Calculated properties

We ran r²SCAN + SOC on FeIr₂Pt (space group P2/m) and found that its orbital moments (spins along [0.16 0 1], Fe) is 0.063 μB, its orbital moments (spins along [0.16 0 1], Pt) is 0.033 μB, its orbital moments (spins along b, Fe) is 0.090 μB and its orbital moments (spins along b, Pt) is 0.015 μB.

When MnPd6In5 (space group Cmmm) is calculated with r²SCAN + SOC, the orbital moments (spins along a, Mn) is 0.011 μB and the orbital moments (spins along b, Mn) is 0.012 μB.

When LaRuPtGe₂ (space group P4/nmm) is calculated with DFT-r2SCAN, the field gradient Vzz (Pt) is -4.41 ×10²¹ V/m² and the field gradient's asymmetry (Pt) is 0.00.

We ran DFT-r2SCAN on Mg₂AuAl (space group P6₃/mmc) and found that its quadrupole coupling size (Au) is 112 MHz and its highest NQR line (Au) is 56.2 MHz.

We ran r²SCAN with HSE06 band edges on Br at the O position (Br_O) in ZnInGaO₄ (IGZO) (space group R3m) (site 3a at 0 0 0.36, in the growth that favours it most) (remark: further charges may be stable) and found that its formation energy with Fermi level at valence band top (charge +1) is -1.20 eV.

When the ferroelectric orthorhombic zirconia(100)/rhombohedral GST124(0001) heterojunction is calculated with r²SCAN+rVV10 with HSE06 band edges (remark: this method missed its lab check), the conduction offset (film less substrate) is 2.20 eV.

We ran r²SCAN + SOC on C4H6MnO6 (space group P212121) and found that its magnetic anisotropy constant is 0.013 MJ/m³ and its magnetic anisotropy energy is 0.012 meV per magnetic atom.

We ran r²SCAN + SOC on ThMn2Si2 (space group I4/mmm) and found that its orbital moments (spins along c, Mn) is 0.003 μB and its orbital moments (spins along a, Mn) is 0.011 μB.

When Li6Ir2Ga (space group R-3m) is calculated with DFT-r2SCAN, the field gradient Vzz (Ir) is -7.16 ×10²¹ V/m² and the field gradient's asymmetry (Ir) is 0.00.

We ran DFT-r2SCAN on Mg₂RhPt (space group P4/mmm) and found that its field gradient Vzz (Pt) is 7.74 ×10²¹ V/m² and its field gradient's asymmetry (Pt) is 0.00.

When C5A3 (C5A3) is calculated with DFT-r2SCAN (remark: signs depend on the cell's orientation), the second-harmonic coefficient (d31) is -0.10 pm/V, the second-harmonic coefficient (d32) is 0.08 pm/V and the second-harmonic coefficient (d33) is -0.05 pm/V.

We ran r²SCAN+rVV10 and r²SCAN on Cd₂Ge₂As₃P (space group C2) and found that its hole polaron mass is 0.14 m_e.

We ran DFT-r2SCAN on the 193Ir nuclear gamma resonance (NGR) spectrum of Ni₆RhIr (space group P6̄m2) and found that its quadrupole splitting (Ir) is 0.19 mm/s, its field gradient Vzz (Ir) is 1.23 ×10²¹ V/m² and its field gradient's asymmetry (Ir) is 0.00.

We ran r²SCAN + SOC on K₂NaMnCl₆ (space group I4/m) and found that its orbital moments (spins along a, Mn) is 0.005 μB.

When Nd2SiO5 (space group P21/c) is calculated with DFT-r2SCAN, the electron polaron mass is 3.1 m_e.

We ran r²SCAN + SOC on Ag₂SiS₃ (space group P2₁/c) and found that its undoped Seebeck coefficient (900 K) is -900 μV/K.